Computed values

OH-terminated α-cristobalite SiO<sub>2</sub>(101) with 4.9 single Si-OH groups per nm², band of the O-H stretch of hydrogen-bonded OH bonded to Hf and Si (one mode per cell) at the reacting site before the step O-HfCl3* + Me2NNH2 → O-HfCl2(NHNMe2)* + HCl (earlier: HfCl4 binds at O-H and loses Cl as HCl), lateral cell size 1.6 nm² by r2SCAN+rVV10 => average length of the bonds undergoing the stretching vibration 0.978 Å, longitudinal Cartesian force constant between the bonded atoms 42.9 eV/Å², H···O hydrogen-bond length 2.15 Å